DFT results

compound; space group; case; theory; remark; result
NaGaAs; C2/m; +1.12% shear strain between [001] and [010]; HSE06; -; "calculated smallest direct gap 0.961 eV; energy relative to the unstrained cell 0.127 meV/atom; shear stress 0.155 GPa"
OsWV4; No. 65; -; BEEF-vdW; -; calculated band gap 0.0 eV
InSc2Ag; No. 123; -; PET-OMat-S (machine-learned potential); without LO-TO splitting; top optical phonon 223 cm⁻¹
MoScN3; No. 26; -; HSE06; -; calculated smallest direct gap 2.477 eV